Computed values

compound; symmetry; system; functional; remark; result
Al1 Rh1; Pm-3m; Mg on the Rh site, chemical potentials bounded by the elemental phases or spontaneous vacancy formation, competing compounds not considered; DFT-r2SCAN; not checked against measurements; "solution energy (Rh-rich, Mg from bulk Mg) 2.70 eV; solution energy (Al-rich, Mg from bulk Mg) 0.91 eV"
an extra W atom in phosphosilicate glass with one P to eight Si; -; charge +1, Fermi level at mid-gap, mean over cells' lowest sites; HSE06 on r²SCAN geometries; "not checked against measurements; the glass is a bond-switching model"; solution energy (against a free W atom) -3.61 eV
N5 Ta4; I4/m; Os on the N site, most favorable crystallographically distinct site, rich conditions limited only by the pure elements or spontaneous vacancies, no other intermetallics or compounds included; optB86b-vdW on r²SCAN geometries; not checked against measurements; "solution energy (Ta-rich, Os from bulk Os) 2.97 eV; solution energy (N-rich, Os from bulk Os) 5.01 eV"
an extra Sn atom in porous organosilicate glass (SiCOH) with two methyl groups to three Si; -; charge 0, mean over cells' lowest sites; DFT-r2SCAN; "not checked against measurements; the glass is a bond-switching model"; "solution energy (against bulk Sn) 2.14 eV; solution energy (against a free Sn atom) -0.99 eV"
N6 Ta5; P6_3/mcm; W on the Ta site, energetically preferred site among the inequivalent ones; DFT-r2SCAN; "not checked against measurements; the ideal crystal is unstable in this method"; solution energy (against bulk W and bulk Ta) 1.99 eV
Si1 Ti1; Pnma; Bi on the Ti site, chemical potentials bounded by the elemental phases or spontaneous vacancy formation, competing compounds not considered; PBEsol on r²SCAN geometries; not checked against measurements; "solution energy (Ti-rich, Bi from bulk Bi) 5.62 eV; solution energy (Si-rich, Bi from bulk Bi) 3.91 eV"
Ir; Fm-3m; substitutional Y impurity; optB86b-vdW on r²SCAN geometries; not checked against measurements; solution energy (against bulk Y) -0.80 eV
added Ni atom in a-In2O3; -; charge +3, Fermi level at the gap centre, ⟨lowest-energy site⟩ averaged over the simulation cells; r²SCAN+rVV10 on r²SCAN geometries; "not checked against measurements; a learned potential made the glass"; "solution energy (against bulk Ni) -2.12 eV; solution energy (against a free Ni atom) -6.97 eV"
N3 Nb4; I4/mmm; bound H–vacancy pair, with the vacancy on the Nb site,, most stable inequivalent Nb site, H coordinated by 5 Nb, vacancy formation included, μ_H from H2 gas, μ_Nb from elemental Nb; RPBE on rescaled r²SCAN geometries; not checked against measurements; "solution energy (without zero-point energy) 0.84 eV; solution energy (with zero-point energy from r2SCAN) 0.85 eV"
Ni1 Si1; Pnma; bound I–vacancy pair, with the vacancy on the Ni site,, 5 Ni and 4 Si around I, one Si hop giving V_Si + Si_Ni, vacancy E_f included, relative to I in I2(g) and removed Ni in its elemental phase; PBEsol on rescaled r²SCAN geometries; not checked against measurements; "solution energy (without zero-point energy) 6.11 eV; solution energy (with zero-point energy from r2SCAN) 6.14 eV"
ZrSi2; Cmcm; Au on Zr's site; PBEsol on r²SCAN geometries; not checked against measurements; solution energy (against bulk Au and bulk Zr) 4.05 eV
single Ga interstitial in amorphous SiOₓ, x = 1.75; -; charge state 0, ground-state site in each structural model, averaged over models; PBEsol on r²SCAN geometries; "not checked against measurements; the glass is a bond-switching model"; "solution energy (against bulk Ga) 2.25 eV; solution energy (against a free Ga atom) -0.82 eV"
Co1 Si2; Fm-3m; Zn on the Co site; DFT-r2SCAN; not checked against measurements; solution energy (against bulk Zn and bulk Co) 2.00 eV
N1 V1; P-6m2; Fe on the N site, chemical potentials bounded by the elemental phases or spontaneous vacancy formation, competing compounds not considered; RPBE on r²SCAN geometries; not checked against measurements; "solution energy (V-rich, Fe from bulk Fe) 5.12 eV; solution energy (N-rich, Fe from bulk Fe) 7.07 eV"
Ir1 O2; P4_2/mnm; bound S–vacancy pair, with the vacancy on the Ir site,, S neighboring 3 O, incl. Ir vacancy formation, μ_S from S2(g), μ_Ir from pure Ir; r²SCAN+rVV10 on rescaled r²SCAN geometries; not checked against measurements; "solution energy (without zero-point energy) 2.18 eV; solution energy (with zero-point energy from r2SCAN) 2.24 eV"
Ta; P4_2/mnm; H–vacancy complex, energetically favoured Ta site, H bonded to 4 Ta, with vacancy creation, H2 gas as H source; PBEsol on rescaled r²SCAN geometries; not checked against measurements; "solution energy (without zero-point energy) 2.12 eV; solution energy (with zero-point energy from r2SCAN) 2.16 eV"
Al1 N1 Ti2; P6_3/mmc; Ir on the Ti site; RPBE on r²SCAN geometries; not checked against measurements; solution energy (against bulk Ir and bulk Ti) 2.34 eV
single Ni interstitial in amorphous SiOₓ, x = 1.75; -; charge +1, Fermi level at the gap centre, ⟨lowest-energy site⟩ averaged over the simulation cells; PBEsol on r²SCAN geometries; "not checked against measurements; the glass is a bond-switching model"; "solution energy (against bulk Ni) 3.50 eV; solution energy (against a free Ni atom) -1.95 eV"
interstitial Ca in a-Si:H with 10 at.% H; -; charge state 0, ground-state site in each structural model, averaged over models; PBEsol on r²SCAN geometries; "not checked against measurements; a learned potential made the glass; the glass settled further in some cells"; "solution energy (against bulk Ca) -1.65 eV; solution energy (against a free Ca atom) -3.76 eV"
added Pt atom in a-TaC; -; relaxation started from the biggest holes in the network, averaged over sites; DFT-r2SCAN; "not checked against measurements; a learned potential made the glass; the glass settled further at some sites"; solution energy (against bulk Pt) -0.54 eV
N1 Nb2; P-31m; O in an interstitial position, energetically preferred site, O with 6 Nb and 2 N neighbors, referenced to O2 gas; r²SCAN+rVV10 on rescaled r²SCAN geometries; not checked against measurements; "solution energy (without zero-point energy) -2.84 eV; solution energy (with zero-point energy from r2SCAN) -2.81 eV"
C1 N1 Ti2; I4_1/amd; Be in an interstitial position, alloy with ordered site occupancies; DFT-r2SCAN; not checked against measurements; solution energy (against bulk Be) 3.47 eV
C1 Ti1; Fm-3m; In on the Ti site, chemical potentials bounded by the elemental phases or spontaneous vacancy formation, competing compounds not considered; PBEsol on r²SCAN geometries; not checked against measurements; "solution energy (Ti-rich, In from bulk In) 5.91 eV; solution energy (C-rich, In from bulk In) 5.24 eV"
C1 Hf1; Fm-3m; Ni on the C site; DFT-r2SCAN; not checked against measurements; solution energy (against bulk Ni and diamond) 3.66 eV